DFT results

With PET-OMAD-S (machine-learned potential), we obtain for Ge_{As} (site 4 of 4) in monoclinic In7GaAs8 [P2, monoclinic] (1 out of 16) a ΔE_sub of 0.96 eV.
With BEEF-vdW, we obtain for B_{S} (site 3 of 3) in monoclinic Sc6GeS5 [C2/m, monoclinic] (1 out of 20) (remark: doubtful: it includes the strain energy of another functional's geometry) a ΔE_sub of 2.33 eV.
Calculations on Pt_{Ti} in AlB2-type titanium diboride [P6/mmm, hexagonal] (1 out of 8) with WC (remark: doubtful: it includes the strain energy of another functional's geometry) yield a ΔE_sub of 5.38 eV.
Calculations on Pt_{Rh} in tetragonal ScRh2Si2 [I4/mmm, tetragonal] (1 out of 10) with AM05 (remark: doubtful: it includes the strain energy of another functional's geometry) yield a ΔE_sub of 0.14 eV.
With SevenNet-0 (machine-learned potential), we obtain for Ge_{C} in Ti2GaC MAX phase (1 out of 8) a ΔE_sub of 3.46 eV.
With PBEsol, we obtain for N_{O} in monoclinic Rb2BaO2 [C2/m, monoclinic] (1 out of 14) a ΔE_sub of 5.03 eV.
Calculations on Ag substituting for Ca in CaSnO3 [R-3] (1 in 8) with MACE-MPA-0 (machine-learned potential) yield a ΔE_sub of 6.38 eV.
With HSE06, we obtain for Re_{W} (next to 3 Mo, 4 Ta and 7 W) in rhombohedral Ta2W4Mo [R-3m, rhombohedral] (1 out of 16) a ΔE_sub of -0.69 eV.
Calculations on Pb_{Ti} (site 2 of 2) in tetragonal HfZrTi2N4 [P4mm, tetragonal] (1 out of 8) with HSE06 (remark: doubtful: it includes the strain energy of another functional's geometry) yield a ΔE_sub of 7.84 eV.
Calculations on S_{N} (site 1 of 2) in hexagonal Zr4AlN3 [P6_3/mmc, hexagonal] (1 out of 18) with PBEsol yield a ΔE_sub of 2.12 eV.
Calculations on In substituting for Ge in Sr3GeO5 [I4/mcm] (1 in 4) with r2SCAN yield a ΔE_sub of 3.86 eV.
With r2SCAN, we obtain for Ru substituting for Ca in Ca2Nb2O7 [Fd-3m] (1 in 8) a ΔE_sub of 7.27 eV.
With PBEsol, we obtain for Bi substituting for Ca in CaF2 [Fm-3m] (1 in 8) a ΔE_sub of 7.99 eV.
With PBEsol, we obtain for C_{N} (site 3 of 3) in hexagonal Nb2Mo3N5 [P-6m2, hexagonal] (1 out of 20) a ΔE_sub of 0.07 eV.
Calculations on Pb_{In} (site 2 of 2) in trigonal InGa2N2As [P3m1, trigonal] (1 out of 8) with PBEsol (remark: doubtful) yield a ΔE_sub of 1.76 eV.
Calculations on Cd_{Zn} (next to 5 Ir, 1 Sr and 4 Zn) in monoclinic SrIr5Zn7 [C2, monoclinic] (1 out of 14) with HSE06 (remark: doubtful: it includes the strain energy of another functional's geometry) yield a ΔE_sub of 0.57 eV.